With G0W0@ωB97X-D3(BJ)//ωB97X-D3(BJ), we obtain for gaseous TMCTS (name: 2,4,6,8-tetramethylcyclotetrasiloxane) (remark: not checked against measurements) an IE of occupied level 20, numbered from the top with degenerate levels merged of 22.7 eV, an IE of occupied level 21, numbered from the top with degenerate levels merged of 30.0 eV, an IE of occupied level 22, numbered from the top with degenerate levels merged of 30.6 eV and an IE of occupied level 23, numbered from the top with degenerate levels merged of 31.3 eV.